Ba2Al in I4/mmm
functional: r2SCAN+rVV10
L*: 78
CIE 1976 a* coordinate: -3
CIE b*: 10
C*: 10